Calculated properties

SrLa3Sb3 (space group #198) by r2SCAN+rVV10 => average Bader charge of Sr 1.33 e, average Bader charge of La 1.35 e, average Bader charge of Sb -1.79 e
Ca2Pd4Ge3Sb (space group P-4m2) by DFT (r2SCAN) => average Bader charge of Ca 1.46 e, average Bader charge of Pd -0.73 e, average Bader charge of Ge -0.01 e, average Bader charge of Sb 0.03 e
LaAcInN3 (space group #11) by DFT (r2SCAN) => average Bader charge of La 1.80 e, average Bader charge of In 1.32 e, average Bader charge of Ac 2.02 e, average Bader charge of N -1.71 e
CuSb2Xe2F16 (space group #14) by r2SCAN+U+rVV10 => average Bader charge of Cu 1.52 e, average Bader charge of Sb 3.40 e, average Bader charge of Xe 1.32 e, average Bader charge of F -0.68 e
Ra2AgIO6 (space group #225) by DFT (r2SCAN) => average Bader charge of Ag 0.77 e, average Bader charge of Ra 1.66 e, average Bader charge of I 3.50 e, average Bader charge of O -1.27 e
Ca2Pd3Al (space group #166) by DFT (r2SCAN) => average Bader charge of Ca 1.34 e, average Bader charge of Pd -1.30 e, average Bader charge of Al 1.23 e
CaBiF5 (space group C2/c) by DFT (r2SCAN) => average Bader charge of Ca 1.71 e, average Bader charge of Bi 2.27 e, average Bader charge of F -0.80 e
U4Tc7Si6 (space group Im-3m) by DFT (r2SCAN) => average Bader charge of U 1.35 e, average Bader charge of Tc -0.40 e, average Bader charge of Si -0.43 e
MnCu5Ge2 (space group P4/mmm) by DFT (r2SCAN) => average Bader charge of Mn 0.66 e, average Bader charge of Cu -0.03 e, average Bader charge of Ge -0.26 e
Ti5VC6 (space group C2/m) by DFT (r2SCAN) => average Bader charge of Ti 1.78 e, average Bader charge of V 1.66 e, average Bader charge of C -1.76 e
K4Au7Ge2 (space group #166) by DFT (r2SCAN) => average Bader charge of K 0.80 e, average Bader charge of Au -0.53 e, average Bader charge of Ge 0.26 e
Hf6Ge2B (space group #189) by DFT (r2SCAN) => average Bader charge of Hf 0.96 e, average Bader charge of Ge -1.86 e, average Bader charge of B -2.06 e
CuZr2Se4 (space group Fd-3m) by DFT (r2SCAN) => average Bader charge of Cu 0.48 e, average Bader charge of Zr 1.93 e, average Bader charge of Se -1.09 e
Pt5Ge (space group C2/m) by DFT (r2SCAN) => average Bader charge of Pt -0.18 e, average Bader charge of Ge 0.91 e
BaLa8CoSi6O26 (space group #1) by r2SCAN+U => average Bader charge of Ba 1.60 e, average Bader charge of La 2.22 e, average Bader charge of Co 1.46 e, average Bader charge of Si 3.30 e, average Bader charge of O -1.56 e
Rb2MnCl4F2 (space group #139) by r2SCAN+U+rVV10 => average Bader charge of Rb 0.88 e, average Bader charge of Mn 1.87 e, average Bader charge of Cl -0.57 e, average Bader charge of F -0.68 e
Hf2C (space group #227) by DFT (r2SCAN) => average Bader charge of Hf 1.18 e, average Bader charge of C -2.37 e
NaLiPb2Cl6 (space group R3) by r2SCAN+rVV10 => average Bader charge of Na 0.87 e, average Bader charge of Li 0.92 e, average Bader charge of Pb 1.35 e, average Bader charge of Cl -0.75 e
Ti5Ru4Ir (space group #123) by DFT (r2SCAN) => average Bader charge of Ti 1.47 e, average Bader charge of Ru -1.43 e, average Bader charge of Ir -1.63 e
Sc4Ni3Ga16 (space group #123) by DFT (r2SCAN) => average Bader charge of Sc 1.45 e, average Bader charge of Ni -0.57 e, average Bader charge of Ga -0.26 e
C17H20ClN (space group #4) by r2SCAN+rVV10 => average Bader charge of C 0.04 e, average Bader charge of H 0.04 e, average Bader charge of N -1.07 e, average Bader charge of Cl -0.34 e
AcAgCl4 (space group #12) by r2SCAN+rVV10 => average Bader charge of Ag 0.65 e, average Bader charge of Ac 2.28 e, average Bader charge of Cl -0.73 e
Sr5OS4 (space group #79) by r2SCAN+rVV10 => average Bader charge of Sr 1.52 e, average Bader charge of O -1.54 e, average Bader charge of S -1.51 e
LiNbO3 (space group Pnma) by DFT (r2SCAN) => average Bader charge of Li 0.91 e, average Bader charge of Nb 2.91 e, average Bader charge of O -1.28 e
Zr2NiRh (space group #11) by DFT (r2SCAN) => average Bader charge of Zr 1.52 e, average Bader charge of Ni -1.25 e, average Bader charge of Rh -1.79 e
RhPd2Pt2 (space group R-3m) by DFT (r2SCAN) => average Bader charge of Rh 0.21 e, average Bader charge of Pd 0.03 e, average Bader charge of Pt -0.14 e
NiSn2 (space group #225) by DFT (r2SCAN) => average Bader charge of Ni -0.51 e, average Bader charge of Sn 0.25 e
Y3Rh9GeB2 (space group #164) by DFT (r2SCAN) => average Bader charge of Y 1.80 e, average Bader charge of Rh -0.63 e, average Bader charge of Ge 0.18 e, average Bader charge of B 0.03 e
RbTe2O6 (space group #227) by DFT (r2SCAN) => average Bader charge of Rb 0.92 e, average Bader charge of Te 3.22 e, average Bader charge of O -1.23 e
Ag2MnInS4 (space group I-4) by DFT (r2SCAN) => average Bader charge of Ag 0.47 e, average Bader charge of Mn 1.25 e, average Bader charge of In 1.34 e, average Bader charge of S -0.88 e
(ClO2)GeF5 (space group #20) by r2SCAN+rVV10 => average Bader charge of Ge 2.80 e, average Bader charge of Cl 2.46 e, average Bader charge of O -0.83 e, average Bader charge of F -0.72 e
Mn2O3 (space group #61) by r2SCAN+U => average Bader charge of Mn 1.83 e, average Bader charge of O -1.22 e